Computed values

Formula	Space group	Theory	Result
Rb2Sn2AsBi	P3m1	hybrid DFT (HSE06)	lattice parameter a 4.375 Å; c 13.56 Å; mass density 5.112 g/cm³; average nearest-neighbor distance 3.116 Å; mean nearest-neighbour (NN) distance of tin for a coordination number of 3 2.872 Å
Ti4MoCo3	P4/mmm, no. 123	DFT (PBEsol)	lattice parameter a 3.014 Å; c 11.70 Å; mass density 7.255 g/cm³; average nearest-neighbor distance 2.566 Å; mean nearest-neighbour (NN) distance of titanium for a coordination number of 14 2.756 Å
EuLiTeF	P4/nmm	DFT (PBEsol)	lattice parameter a 4.207 Å; c 9.359 Å; mass density 6.126 g/cm³; average nearest-neighbor distance 2.614 Å; mean nearest-neighbour (NN) distance of fluorine for a coordination number of 4 2.492 Å
NbMo3	P4/mmm	DFT (r2SCAN)	lattice parameter a 4.505 Å; c 3.187 Å; mass density 9.773 g/cm³; average nearest-neighbor distance 2.759 Å; mean nearest-neighbour (NN) distance of niobium for a coordination number of 8 2.759 Å